Calculated properties

1. freestanding (010)-oriented monoclinic Hf$_{0.5}$Zr$_{0.5}$O$_{2}$ (P21/c) thin film with a thickness of 6 cation layers, alternating Hf/Zr layers, 1 × (3 O → 2 N) substitution per face per 27 Å² cell: r²SCAN+rVV10 (remark: not checked against measurements) surface stress along the cell's 5.11 Å edge (positive if tensile) -3.31 N/m, surface stress perpendicular to the cell's 5.11 Å edge (positive if tensile) -0.75 N/m, magnitude of the shear surface stress along the cell's 5.11 Å edge 1.95 N/m